{"formula": "C20H8Cl2N4O4", "sg": "P21/c, No. 14", "xc": "r²SCAN+rVV10", "effective mass of electrons along the crystallographic a axis [m_0]": 3.8, "me*[010] [m_0]": 32}
{"formula": "K3CrO8", "sg": "I-42m, No. 121", "xc": "r²SCAN", "me* (∥ ab) [m_0]": 11, "me*[001] [m_0]": 20}
{"formula": "K2ThSnS4", "sg": "P2/m", "xc": "r²SCAN+rVV10", "me*[010] [m_0]": 0.66, "electron effective mass at 2° from [101] [m_0]": 0.72, "electron effective mass at 4° from [10−1] [m_0]": 5.7}
{"formula": "Sr6Si2NH", "sg": "P21/c, No. 14", "xc": "r²SCAN+rVV10", "effective mass of electrons at an angle of 4° to the normal of the ab plane [m_0]": 0.27, "me*[010] [m_0]": 0.55, "electron mass 4° off the a-axis [m_0]": 0.75}
{"formula": "Li2CaCdCl6", "sg": "R3", "xc": "r²SCAN", "me* (∥ ab) [m_0]": 0.74, "me*[001] [m_0]": 0.73}
{"formula": "RbMoO6I", "sg": "Pna21, No. 33", "xc": "r²SCAN", "me*[001] [m_0]": 1.1, "me*[010] [m_0]": 26, "effective mass of electrons along the crystallographic a axis [m_0]": 46}
{"formula": "V3SrO8", "sg": "C2/m, No. 12", "xc": "r²SCAN+U", "me*[010] [m_0]": 1.1, "effective mass of electrons along the crystallographic a axis [m_0]": 1.6, "conduction-band effective mass normal to the (001) plane [m_0]": 21}
{"formula": "NaTlB2H8", "sg": "R-3m, No. 166", "xc": "r²SCAN", "me* (∥ ab) [m_0]": 0.86, "me*[001] [m_0]": 0.56}
{"formula": "GaNaAs", "sg": "C2/m, No. 12", "xc": "r²SCAN", "me*[010] [m_0]": 0.11, "electron mass 17° off the a-axis [m_0]": 0.13, "effective mass of electrons at an angle of 17° to the normal of the ab plane [m_0]": 0.25}
{"formula": "Sr3Ca2P3O12F", "sg": "P1, No. 1", "xc": "r²SCAN", "electron effective mass at 8° from the b axis [m_0]": 0.53, "effective mass of electrons in the plane perpendicular to that direction [m_0]": 0.52}
{"formula": "MoAcBa2O6", "sg": "P21/c, No. 14", "xc": "r²SCAN+U", "me*[010] [m_0]": 0.70, "electron mass 4° off the a-axis [m_0]": 0.82, "effective mass of electrons at an angle of 4° to the normal of the ab plane [m_0]": 3.3}
{"formula": "C4H5ON2Br", "sg": "P-1, No. 2", "xc": "r²SCAN+rVV10", "electron mass 19° off the a-axis [m_0]": 2.3, "effective electron mass at 10° to the c direction [m_0]": 7.1, "conduction-band effective mass 5° off the ac-plane normal [m_0]": 25}